Crystal; Case; Functional; Remark; Result
SiO₂ (amorphous, densified); one H2O molecule, single-cell bottleneck in a ring containing 10 silicon and 10 oxygen atoms, center-to-nearest-atom distance 1.91 Å in the pristine glass, closest approach 1.69 Å between H and O; r2SCAN+rVV10; "not checked against measurements; the glass is a bond-switching model"; "barrier to permeation (highest point of the easiest path through the glass, relative to the free gas) 0.52 eV; barrier to diffusion (highest point of the easiest path through the glass, relative to the lowest site) 1.13 eV; zero-point correction to the barrier to permeation 0.12 eV"
amorphous SiCN:H dielectric whose H atomic fraction is 21% (represented by Si₄₆N₃₂C₂₆H₂₈); one NO molecule, one cell's bottleneck, 11 Si/7 C/4 N ring, center 1.89 Å from nearest pristine-glass atom, min. contact 2.05 Å (O–H); r2SCAN on r2SCAN+rVV10 geometries; "not checked against measurements; the glass is a bond-switching model; the search can miss sites where the gas takes an electron or reacts; for the intact gas, which may also react with the glass"; "barrier to permeation (highest point of the easiest path through the glass, relative to the free gas) 0.56 eV; barrier to diffusion (highest point of the easiest path through the glass, relative to the lowest site) 0.66 eV"